Relaxed structures from a DFT study of Te on Ge's site at the Lomer edge dislocation in Ge (Fd-3m)

They can include metastable forms and reference structures, such as a clean host or a free molecule. Learned potentials proposed many of the starting structures, and made any amorphous part.

The defect in the dipole's cell (Ge559Te, charge +2, net moment 0.9 μB), relaxed in r2SCAN:
560
Lattice="19.962 -20.1924 -2.0262 19.9653 20.1924 1.9898 0 0 16.0607" pbc="T T T"
Ge 20.062 -18.032 -0.019
Ge 22.164 -16.588 -0.024
Ge 18.181 -16.548 -0.021
Ge 20.495 -12.271 -0.021
Ge 24.507 -12.266 -0.025
Ge 16.592 -12.214 -0.016
Ge 12.661 -12.088 -0.013
Ge 10.646 -10.766 -0.01
Ge 14.666 -10.768 -0.016
Ge 18.564 -10.796 -0.018
Ge 22.503 -10.819 -0.024
Ge 26.574 -10.841 -0.026
Ge 8.65 -6.779 -0.008
Ge 12.642 -6.778 -0.014
Ge 16.515 -6.615 -0.017
Ge 20.383 -6.495 -0.023
Ge 24.413 -6.452 -0.026
Ge 28.593 -6.285 -0.009
Ge 32.723 -6.343 -0.05
Ge 10.645 -5.481 -0.01
Ge 6.786 -5.271 -0.009
Ge 14.506 -5.271 -0.013
Ge 18.346 -5.056 -0.019
Ge 22.317 -5.028 -0.025
Ge 26.392 -4.956 -0.047
Ge 34.864 -4.962 -0.036
Ge 30.705 -4.811 -0.037
Ge 9.397 -1.317 -0.012
Ge 11.886 -1.318 -0.01
Ge 5.649 -0.822 -0.005
Ge 15.63 -0.821 -0.017
Ge 1.627 -0.743 -0.004
Ge 19.645 -0.739 -0.024
Ge 23.655 -0.673 -0.045
Ge 37.527 -0.687 -0.038
Ge 33.441 -0.559 -0.037
Ge 19.706 -19.438 1.99
Ge 22.344 -15.155 1.985
Ge 18.364 -15.132 1.988
Ge 20.401 -13.698 1.985
Ge 24.432 -13.733 1.982
Ge 16.521 -13.586 1.991
Ge 10.647 -9.43 1.997
Ge 14.665 -9.429 1.992
Ge 18.562 -9.402 1.99
Ge 22.5 -9.367 1.984
Ge 26.576 -9.336 1.981
Ge 30.623 -9.33 1.979
Ge 8.632 -8.108 2
Ge 12.66 -8.108 1.995
Ge 16.59 -7.983 1.992
Ge 20.487 -7.919 1.987
Ge 24.501 -7.917 1.983
Ge 28.593 -7.824 1.98
Ge 10.643 -4.18 1.997
Ge 6.879 -3.912 2
Ge 14.408 -3.912 1.995
Ge 18.133 -3.643 1.989
Ge 22.065 -3.605 1.985
Ge 25.974 -3.557 1.983
Ge 35.099 -3.515 1.976
Ge 31.019 -3.368 1.978
Ge 8.874 -2.604 1.996
Ge 12.411 -2.605 1.999
Ge 5.21 -2.219 2.002
Ge 16.072 -2.216 1.992
Ge 19.99 -2.142 1.99
Ge 23.918 -2.065 1.987
Ge 37.238 -2.108 1.972
Ge 33.18 -1.994 1.975
Te 28.073 -1.899 1.984
Ge 8.28 1.972 2
Ge 13.002 1.972 1.995
Ge 4.118 2.114 2.004
Ge 17.162 2.117 1.991
Ge 21.174 2.171 1.988
Ge 36.076 2.224 1.973
Ge 25.112 2.275 1.985
Ge 28.822 2.623 1.979
Ge 32.379 2.594 1.98
Ge 10.64 3.245 1.998
Ge 6.31 3.499 2
Ge 14.97 3.5 1.995
Ge 19.075 3.61 1.992
Ge 23.04 3.672 1.989
Ge 26.821 3.927 1.982
Ge 34.386 3.899 1.976
Ge 30.612 4.178 1.979
Ge 8.625 7.834 1.999
Ge 12.673 7.831 1.996
Ge 16.753 7.92 1.994
Ge 20.758 7.927 1.99
Ge 24.661 7.986 1.985
Ge 28.596 8.106 1.982
Ge 10.65 9.341 1.997
Ge 14.688 9.342 1.993
Ge 18.751 9.374 1.992
Ge 22.689 9.402 1.987
Ge 26.59 9.426 1.984
Ge 24.743 13.578 1.984
Ge 16.862 13.73 1.989
Ge 20.877 13.697 1.989
Ge 22.911 15.135 1.987
Ge 18.944 15.16 1.99
Ge 20.062 -18.032 3.998
Ge 22.164 -16.587 3.993
Ge 18.181 -16.547 3.996
Ge 20.496 -12.271 3.994
Ge 24.507 -12.266 3.99
Ge 16.592 -12.215 3.998
Ge 12.661 -12.089 4.002
Ge 10.647 -10.766 4.005
Ge 14.666 -10.768 3.999
Ge 18.564 -10.796 3.997
Ge 22.503 -10.819 3.991
Ge 26.574 -10.841 3.989
Ge 8.65 -6.779 4.008
Ge 12.642 -6.778 4.003
Ge 16.515 -6.615 4
Ge 20.383 -6.495 3.995
Ge 24.413 -6.452 3.991
Ge 28.593 -6.285 3.969
Ge 32.723 -6.343 4.005
Ge 10.645 -5.481 4.005
Ge 6.786 -5.271 4.007
Ge 14.506 -5.271 4.003
Ge 18.346 -5.056 3.997
Ge 22.317 -5.028 3.997
Ge 26.392 -4.956 4.012
Ge 34.864 -4.962 3.987
Ge 30.705 -4.81 3.995
Ge 9.398 -1.317 4.005
Ge 11.887 -1.318 4.006
Ge 5.649 -0.823 4.012
Ge 15.63 -0.821 4.001
Ge 1.627 -0.743 4.015
Ge 19.645 -0.739 4.002
Ge 23.654 -0.673 4.019
Ge 37.528 -0.687 3.983
Ge 33.442 -0.56 3.988
Ge 7.872 0.555 4.009
Ge 13.409 0.557 4.003
Ge 3.776 0.697 4.012
Ge 17.5 0.702 4.001
Ge 21.517 0.769 4.001
Ge 35.648 0.829 3.983
Ge 25.474 0.905 4.02
Ge 29.369 1.334 3.976
Ge 31.873 1.287 3.98
Ge 10.644 4.78 4.006
Ge 6.442 4.962 4.008
Ge 14.846 4.961 4.003
Ge 18.906 5.04 4.001
Ge 22.878 5.079 4.001
Ge 26.739 5.28 3.995
Ge 34.475 5.263 3.983
Ge 30.611 5.479 3.987
Ge 8.596 6.315 4.007
Ge 12.692 6.313 4.005
Ge 16.819 6.456 4.003
Ge 20.843 6.505 4
Ge 24.726 6.618 3.994
Ge 28.613 6.777 3.99
Ge 32.611 6.773 3.984
Ge 14.701 10.842 4.003
Ge 18.762 10.822 4.001
Ge 22.696 10.793 3.995
Ge 26.593 10.764 3.993
Ge 24.668 12.21 3.992
Ge 16.766 12.272 4.002
Ge 20.77 12.274 3.997
Ge 12.695 12.36 4.004
Ge 23.114 16.549 3.997
Ge 19.168 16.588 3.999
Ge 21.247 18.042 3.995
Ge 27.685 -0.385 4.178
Ge 19.696 -19.44 6.004
Ge 22.344 -15.154 6.001
Ge 18.365 -15.131 6.004
Ge 20.402 -13.697 6.001
Ge 24.432 -13.733 5.998
Ge 16.521 -13.586 6.005
Ge 10.647 -9.431 6.013
Ge 14.664 -9.43 6.008
Ge 18.561 -9.404 6.006
Ge 22.5 -9.367 5.999
Ge 26.579 -9.33 5.992
Ge 30.617 -9.326 5.993
Ge 8.633 -8.109 6.015
Ge 12.66 -8.108 6.01
Ge 16.59 -7.985 6.008
Ge 20.486 -7.92 6.004
Ge 24.5 -7.917 6.001
Ge 28.592 -7.806 5.988
Ge 10.644 -4.18 6.013
Ge 6.874 -3.91 6.016
Ge 14.415 -3.911 6.011
Ge 18.156 -3.641 6.004
Ge 22.129 -3.597 6.004
Ge 26.237 -3.481 6.007
Ge 34.982 -3.497 5.993
Ge 30.654 -3.239 5.98
Ge 8.872 -2.604 6.012
Ge 12.415 -2.605 6.014
Ge 5.2 -2.22 6.018
Ge 16.085 -2.217 6.008
Ge 20.027 -2.148 6.006
Ge 24.038 -2.101 6.012
Ge 37.171 -2.105 5.988
Ge 28.227 -1.986 6.023
Ge 33.014 -1.968 5.994
Ge 8.28 1.972 6.016
Ge 13.003 1.972 6.011
Ge 4.117 2.114 6.02
Ge 17.164 2.117 6.009
Ge 21.177 2.17 6.012
Ge 36.077 2.225 5.991
Ge 25.11 2.269 6.039
Ge 28.829 2.608 6
Ge 32.382 2.588 5.99
Ge 10.64 3.245 6.014
Ge 6.31 3.5 6.016
Ge 14.971 3.5 6.012
Ge 19.077 3.609 6.01
Ge 23.043 3.673 6.016
Ge 26.826 3.916 5.999
Ge 34.385 3.898 5.988
Ge 30.614 4.172 5.991
Ge 8.625 7.834 6.014
Ge 12.673 7.831 6.013
Ge 16.754 7.92 6.011
Ge 20.759 7.927 6.007
Ge 24.662 7.985 6.003
Ge 28.598 8.106 5.999
Ge 10.65 9.341 6.014
Ge 14.689 9.342 6.013
Ge 18.751 9.374 6.01
Ge 22.69 9.402 6.003
Ge 26.591 9.425 6
Ge 24.744 13.578 6.001
Ge 16.861 13.731 6.015
Ge 20.877 13.697 6.008
Ge 22.911 15.134 6.003
Ge 18.944 15.16 6.007
Ge 20.06 -18.032 8.011
Ge 22.163 -16.588 8.007
Ge 18.179 -16.547 8.009
Ge 20.496 -12.271 8.009
Ge 24.508 -12.263 8.004
Ge 16.59 -12.217 8.014
Ge 12.661 -12.092 8.018
Ge 10.648 -10.767 8.02
Ge 14.665 -10.77 8.015
Ge 18.563 -10.797 8.013
Ge 22.503 -10.818 8.007
Ge 26.575 -10.836 8.002
Ge 8.649 -6.778 8.023
Ge 12.642 -6.777 8.018
Ge 16.517 -6.614 8.015
Ge 20.388 -6.493 8.01
Ge 24.421 -6.447 8.006
Ge 28.563 -6.294 8.001
Ge 32.674 -6.306 7.999
Ge 10.645 -5.481 8.02
Ge 6.783 -5.27 8.022
Ge 14.508 -5.271 8.018
Ge 18.35 -5.057 8.012
Ge 22.326 -5.031 8.011
Ge 26.395 -4.954 8.009
Ge 34.831 -4.956 8
Ge 30.617 -4.767 7.999
Ge 9.398 -1.316 8.02
Ge 11.889 -1.317 8.021
Ge 5.645 -0.823 8.026
Ge 15.639 -0.822 8.015
Ge 1.618 -0.744 8.029
Ge 19.666 -0.742 8.014
Ge 23.704 -0.681 8.016
Ge 37.509 -0.688 7.996
Ge 33.406 -0.55 8.001
Ge 27.815 -0.539 8.016
Ge 7.87 0.555 8.024
Ge 13.414 0.555 8.018
Ge 3.771 0.696 8.027
Ge 17.512 0.698 8.015
Ge 21.549 0.756 8.013
Ge 25.581 0.834 8.015
Ge 35.631 0.828 7.997
Ge 29.365 1.313 8.003
Ge 31.86 1.307 8.002
Ge 10.644 4.781 8.021
Ge 6.442 4.962 8.023
Ge 14.847 4.961 8.019
Ge 18.907 5.04 8.017
Ge 22.879 5.079 8.021
Ge 26.743 5.275 8.008
Ge 34.475 5.261 7.997
Ge 30.612 5.474 8.001
Ge 8.595 6.316 8.022
Ge 12.692 6.313 8.021
Ge 16.819 6.456 8.019
Ge 20.843 6.506 8.018
Ge 24.73 6.615 8.009
Ge 28.615 6.774 8.005
Ge 32.61 6.771 7.998
Ge 14.705 10.834 8.029
Ge 18.762 10.822 8.018
Ge 22.696 10.793 8.012
Ge 26.594 10.764 8.009
Ge 24.668 12.209 8.009
Ge 12.701 12.345 8.034
Ge 16.766 12.269 8.021
Ge 20.771 12.273 8.015
Ge 19.121 16.594 8.015
Ge 23.096 16.551 8.012
Ge 21.221 18.041 8.011
Ge 19.696 -19.44 10.017
Ge 22.345 -15.153 10.015
Ge 18.365 -15.131 10.018
Ge 20.402 -13.697 10.015
Ge 24.433 -13.73 10.012
Ge 16.52 -13.586 10.023
Ge 10.647 -9.43 10.027
Ge 14.665 -9.429 10.022
Ge 18.562 -9.403 10.02
Ge 22.5 -9.366 10.014
Ge 26.574 -9.333 10.012
Ge 30.612 -9.325 10.009
Ge 8.632 -8.108 10.03
Ge 12.66 -8.108 10.025
Ge 16.59 -7.984 10.022
Ge 20.487 -7.92 10.017
Ge 24.5 -7.915 10.013
Ge 28.586 -7.815 10.011
Ge 10.644 -4.179 10.028
Ge 6.873 -3.91 10.03
Ge 14.417 -3.91 10.025
Ge 18.161 -3.641 10.019
Ge 22.142 -3.595 10.016
Ge 26.259 -3.486 10.012
Ge 34.965 -3.493 10.007
Ge 30.624 -3.232 10.01
Ge 8.872 -2.604 10.026
Ge 12.416 -2.605 10.029
Ge 5.198 -2.22 10.033
Ge 16.089 -2.219 10.022
Ge 20.036 -2.15 10.02
Ge 24.057 -2.106 10.017
Ge 37.16 -2.107 10.002
Ge 28.236 -1.971 10.013
Ge 32.994 -1.967 10.006
Ge 8.279 1.971 10.031
Ge 13.006 1.971 10.025
Ge 4.116 2.114 10.034
Ge 17.17 2.115 10.021
Ge 21.19 2.163 10.018
Ge 25.142 2.237 10.015
Ge 36.073 2.225 10.003
Ge 28.834 2.605 10.009
Ge 32.384 2.598 10.01
Ge 10.641 3.244 10.028
Ge 6.31 3.499 10.03
Ge 14.974 3.498 10.026
Ge 19.087 3.604 10.022
Ge 23.066 3.652 10.019
Ge 26.832 3.91 10.013
Ge 34.387 3.903 10.007
Ge 30.612 4.174 10.01
Ge 8.623 7.835 10.029
Ge 12.67 7.833 10.027
Ge 16.755 7.917 10.029
Ge 20.756 7.931 10.022
Ge 24.664 7.985 10.016
Ge 28.599 8.104 10.013
Ge 10.646 9.345 10.028
Ge 14.69 9.338 10.033
Ge 18.75 9.375 10.025
Ge 22.691 9.401 10.018
Ge 26.593 9.424 10.015
Ge 24.739 13.58 10.016
Ge 16.84 13.74 10.025
Ge 20.867 13.701 10.022
Ge 22.904 15.135 10.018
Ge 18.928 15.161 10.022
Ge 20.062 -18.031 12.024
Ge 22.164 -16.587 12.021
Ge 18.181 -16.547 12.024
Ge 20.496 -12.271 12.024
Ge 24.508 -12.264 12.021
Ge 16.591 -12.215 12.03
Ge 12.661 -12.089 12.032
Ge 10.647 -10.766 12.035
Ge 14.666 -10.769 12.03
Ge 18.563 -10.797 12.027
Ge 22.503 -10.818 12.021
Ge 26.575 -10.836 12.021
Ge 8.649 -6.778 12.038
Ge 12.642 -6.777 12.032
Ge 16.517 -6.614 12.029
Ge 20.388 -6.492 12.023
Ge 24.421 -6.447 12.02
Ge 28.563 -6.294 12.02
Ge 32.674 -6.306 12.018
Ge 10.645 -5.481 12.035
Ge 6.783 -5.271 12.037
Ge 14.508 -5.271 12.033
Ge 18.35 -5.057 12.026
Ge 22.327 -5.031 12.022
Ge 26.395 -4.954 12.017
Ge 34.831 -4.956 12.013
Ge 30.617 -4.767 12.02
Ge 9.398 -1.316 12.034
Ge 11.889 -1.317 12.036
Ge 5.645 -0.823 12.041
Ge 15.639 -0.822 12.029
Ge 1.618 -0.744 12.043
Ge 19.666 -0.742 12.025
Ge 23.704 -0.681 12.017
Ge 37.509 -0.688 12.009
Ge 33.407 -0.55 12.011
Ge 27.815 -0.539 12.011
Ge 7.87 0.555 12.038
Ge 13.414 0.555 12.032
Ge 3.771 0.696 12.041
Ge 17.512 0.698 12.028
Ge 21.549 0.756 12.024
Ge 25.58 0.835 12.017
Ge 35.631 0.828 12.009
Ge 29.365 1.313 12.016
Ge 31.86 1.307 12.017
Ge 10.643 4.78 12.035
Ge 6.441 4.963 12.038
Ge 14.846 4.961 12.032
Ge 18.91 5.036 12.027
Ge 22.88 5.078 12.016
Ge 26.744 5.274 12.018
Ge 34.475 5.261 12.017
Ge 30.612 5.473 12.019
Ge 8.595 6.316 12.036
Ge 12.69 6.314 12.034
Ge 16.824 6.449 12.032
Ge 20.844 6.504 12.024
Ge 24.73 6.614 12.022
Ge 28.615 6.773 12.02
Ge 32.61 6.77 12.016
Ge 18.756 10.826 12.031
Ge 22.693 10.795 12.025
Ge 26.593 10.765 12.022
Ge 14.69 10.851 12.033
Ge 24.666 12.21 12.022
Ge 16.757 12.275 12.032
Ge 20.766 12.275 12.028
Ge 12.677 12.372 12.034
Ge 19.113 16.595 12.03
Ge 23.092 16.551 12.027
Ge 21.215 18.04 12.025
Ge 19.706 -19.438 14.031
Ge 22.344 -15.154 14.03
Ge 18.364 -15.132 14.033
Ge 20.401 -13.698 14.031
Ge 24.432 -13.733 14.027
Ge 16.521 -13.586 14.037
Ge 10.647 -9.431 14.042
Ge 14.665 -9.429 14.037
Ge 18.562 -9.403 14.035
Ge 22.5 -9.367 14.029
Ge 26.579 -9.33 14.031
Ge 30.617 -9.326 14.026
Ge 8.632 -8.109 14.044
Ge 12.66 -8.108 14.04
Ge 16.59 -7.984 14.037
Ge 20.487 -7.92 14.031
Ge 24.5 -7.917 14.025
Ge 28.592 -7.806 14.033
Ge 10.644 -4.18 14.043
Ge 6.874 -3.91 14.045
Ge 14.415 -3.911 14.04
Ge 18.156 -3.641 14.033
Ge 22.129 -3.596 14.027
Ge 26.236 -3.481 14.018
Ge 34.982 -3.496 14.02
Ge 30.654 -3.239 14.039
Ge 8.872 -2.604 14.041
Ge 12.415 -2.605 14.044
Ge 5.2 -2.22 14.048
Ge 16.085 -2.217 14.037
Ge 20.027 -2.148 14.033
Ge 24.038 -2.101 14.022
Ge 37.171 -2.106 14.016
Ge 28.227 -1.986 14.002
Ge 33.014 -1.968 14.018
Ge 8.279 1.972 14.045
Ge 13.003 1.971 14.039
Ge 4.117 2.114 14.049
Ge 17.164 2.117 14.034
Ge 21.178 2.169 14.026
Ge 36.077 2.225 14.016
Ge 25.11 2.269 13.992
Ge 28.829 2.607 14.018
Ge 32.381 2.588 14.03
Ge 10.64 3.244 14.042
Ge 6.31 3.5 14.045
Ge 14.97 3.499 14.04
Ge 19.079 3.607 14.036
Ge 23.043 3.672 14.022
Ge 26.826 3.915 14.026
Ge 34.384 3.898 14.025
Ge 30.614 4.172 14.029
Ge 8.623 7.835 14.044
Ge 12.67 7.833 14.041
Ge 16.755 7.916 14.035
Ge 20.759 7.926 14.032
Ge 24.662 7.985 14.028
Ge 28.597 8.106 14.026
Ge 10.646 9.345 14.043
Ge 14.69 9.337 14.033
Ge 18.751 9.372 14.036
Ge 22.69 9.401 14.031
Ge 26.591 9.425 14.029
Ge 24.739 13.58 14.03
Ge 16.84 13.74 14.039
Ge 20.867 13.701 14.036
Ge 22.904 15.134 14.033
Ge 18.928 15.161 14.036
Ge 27.685 -0.386 15.849
Ge 13.409 0.557 16.047
Ge 17.5 0.702 16.042
Ge 21.518 0.768 16.037
Ge 35.648 0.829 16.022
Ge 25.475 0.905 16.012
Ge 29.369 1.335 16.043
Ge 31.872 1.287 16.04
Ge 14.846 4.961 16.047
Ge 18.906 5.04 16.043
Ge 22.878 5.078 16.036
Ge 26.739 5.28 16.031
Ge 34.475 5.263 16.031
Ge 30.611 5.48 16.032
Ge 12.691 6.313 16.049
Ge 16.818 6.456 16.046
Ge 20.842 6.504 16.042
Ge 24.726 6.618 16.037
Ge 28.612 6.777 16.034
Ge 32.61 6.773 16.03
Ge 14.705 10.833 16.038
Ge 18.763 10.821 16.043
Ge 22.696 10.793 16.039
Ge 26.593 10.764 16.037
Ge 24.667 12.209 16.037
Ge 12.701 12.344 16.035
Ge 16.766 12.268 16.042
Ge 20.77 12.273 16.041
Ge 19.121 16.594 16.044
Ge 23.096 16.551 16.041
Ge 21.221 18.041 16.039
Ge 7.872 0.555 16.053
Ge 3.775 0.697 16.056
Ge 10.643 4.78 16.05
Ge 6.442 4.962 16.053
Ge 8.595 6.316 16.052
